Ta-Ni compound TaNi₂ [I4/mmm, tetragonal] / r2SCAN meta-GGA / formation energy per atom: -0.32 eV per atom
LiBC2N4 [I-42d] / r²SCAN+rVV10 / formation energy per atom: -0.41 eV per atom
SbAsO₃ [P2₁/c, monoclinic] / r2SCAN meta-GGA / formation energy per atom: -1.35 eV per atom
antiperovskite Na₃OCl / r2SCAN meta-GGA / formation energy per atom: -1.65 eV per atom
bismuth diselenide [C2/m, monoclinic] / r²SCAN+rVV10 / formation energy per atom: -0.35 eV per atom
Li-W-Al compound Li₂WAl [P4/nmm, tetragonal] / r2SCAN meta-GGA / formation energy per atom: -0.03 eV per atom
TaNi3 [Pmmn] / r2SCAN meta-GGA / formation energy per atom: -0.34 eV per atom
palladium ruthenium fluoride PdRuF₆ [R3̄, rhombohedral] / r2SCAN meta-GGA / formation energy per atom: -1.79 eV per atom
cesium gold chloride Cs₂AuCl₄ [Cmmm, orthorhombic] / HSEsol / formation energy per atom: -1.40 eV per atom
Gd3BrCl5 [P-3m1] / r²SCAN+rVV10 / formation energy per atom: -2.35 eV per atom
potassium lithium lead oxide KLi₃PbO₄ [P1̄, triclinic] / DFT (PBE) / formation energy per atom: -1.53 eV per atom
NbI4 [Cmc21] / r²SCAN+D4 / formation energy per atom: -0.58 eV per atom; vs measured: formation enthalpy -260 kJ/mol
Cs3KCl4 [P4/mmm] / r²SCAN+rVV10 / formation energy per atom: -2.30 eV per atom
Ta-V-Al compound Ta₂V₃Al₁₅ [I4/mmm, tetragonal] / DFT (PBE) / formation energy per atom: -0.29 eV per atom
scandium niobium carbide ScNbC₂ [P4/mmm, tetragonal], spin polarization neglected / r2SCAN meta-GGA / formation energy per atom: -0.70 eV per atom
cesium chromium molybdenum oxide CsCrMo₂O₈ [P3̄m1, trigonal] / r²SCAN+U / formation energy per atom: -2.14 eV per atom
lithium magnesium silicide Li₂Mg₃Si₂ [R3m, rhombohedral] / r2SCAN meta-GGA / formation energy per atom: -0.24 eV per atom
NbNiAl [F-43m] / DFT (PBE) / formation energy per atom: -0.37 eV per atom
Lu₂NbO₅(OH) [P2, monoclinic], spin polarization neglected / r2SCAN meta-GGA / formation energy per atom: -3.16 eV per atom
CeCo2Ni2Si [Cmmm] / r2SCAN meta-GGA / formation energy per atom: -0.38 eV per atom
GdCr₂GeSi [I4mm, tetragonal] / r2SCAN meta-GGA / formation energy per atom: -0.52 eV per atom
insizwaite (platinum dibismuthide) / DFT (PBE) / formation energy per atom: -0.23 eV per atom
Sc2V2O7 [Fd-3m] / r²SCAN+U / formation energy per atom: -3.09 eV per atom
potassium sodium lithium oxide K₂NaLiO₂ [Ibam, orthorhombic] / r2SCAN meta-GGA / formation energy per atom: -1.39 eV per atom
thallium cadmium fluoride Tl₃CdF₅ [P4/nmm, tetragonal] / r²SCAN+rVV10 / formation energy per atom: -2.08 eV per atom
barium calcium antimonide Ba₃Ca₂Sb₃ [P6₃/mcm, hexagonal] / DFT (PBE) / formation energy per atom: -0.97 eV per atom
Li-Ga compound Li₄Ga [I4/m, tetragonal] / DFT (PBE) / formation energy per atom: -0.19 eV per atom
potassium iron vanadium oxide K₂FeVO₅ [P2₁, monoclinic] / r²SCAN+U / formation energy per atom: -2.16 eV per atom
lead magnesium manganese oxide PbMgMn₂O₆ [R3̄, rhombohedral] / r²SCAN+rVV10 / formation energy per atom: -2.15 eV per atom
scandium nickel silicide Sc₆NiSi₂ [P6̄2m, hexagonal] / DFT (PBE) / formation energy per atom: -0.51 eV per atom
NaFe3(SO4)2(OH)6 [R-3m] / r2SCAN meta-GGA / formation energy per atom: -1.46 eV per atom
Cs₂CrPS₅ [P2₁/m, monoclinic] / r²SCAN+rVV10 / formation energy per atom: -1.01 eV per atom